DFT results

1. bixbyite indium oxide, S(O), charge +3, spin 1/2, about C1 symmetry, nucleus: In with 5 O at 2.07 to 2.20 Å and 1 S at 2.61 Å, 2.61 Å from the atom with the most spin: DD-PBE0 on HSE06 geometries (remark: this charge is never the stable one) quadrupole coupling eQVzz/h of ¹¹⁵In 159 MHz, net spin on the atom (in its Voronoi cell) -0.003 electrons